Computed values

compound  space group  theory  remark  highest phonon wavenumber at q = 0 (without LO–TO splitting) [cm-1]
monoclinic Ge<sub>2</sub>Sn<sub>2</sub>S<sub>3</sub>Se  #8  DFT-PBEsol  without LO-TO splitting  224